hafnium sulfide (HfS2) (R-3m, #166), Fe-on-Hf substitution by r2SCAN+rVV10 with HSE06 band edges → zero phonon line (electron capture at charge +1) 1.43 eV, relaxation energy (electron capture at charge +1) 0.30 eV, mean phonon energy (electron capture at charge +1) 27 meV, lower bound on the Huang Rhys factor (electron capture at charge +1) 10.9, classical barrier to nonradiative capture (electron capture at charge +1) 1.07 eV, emission peak if radiative (electron capture at charge +1) 1.13 eV